Calculated properties

When an O vacancy near the Al₂O₃/4H-SiC(0001) interface (0.8 Å into the amorphous Al2O3 from interface 1, the Si face, (0001), of 4H-SiC against Al2O3, at a site bonded to 1 Al + 1 Si) is calculated with HISS (remark: one site in one model; includes a wider rearrangement of the stack; a lower structure may be missing; the same calculation in HSE06 missed its lab check), the (+2/0) charge transition level above the VBM of 4H-SiC is 1.49 eV.